compound  space group  system  method  result  lab value
GeS₂  No. 122  uniaxial strain ∥ [110]: -1.2%  r²SCAN  cell parameter a 5.619 Å; c-axis length 9.102 Å; density ρ 3.160 g/cm^3; average nearest-neighbor distance 2.226 Å; shortest bond length from Ge to its first coordination sphere 2.226 Å; longest Ge bond length in the first coordination shell 2.227 Å  unstrained GeS2 (II, I-42d): a = 5.48, c = 9.14 Å; unstrained GeS2 (orthorhombic, Fdd2): density = 3.01 g/cm³ (298 K)
AgSn₂As₃  No. 9  -  PBEsol  cell parameter a 7.343 Å; b-axis lattice constant 12.81 Å; c-axis length 7.377 Å; density ρ 5.775 g/cm^3; average nearest-neighbor distance 2.555 Å; conventional-cell β 109.1 °  -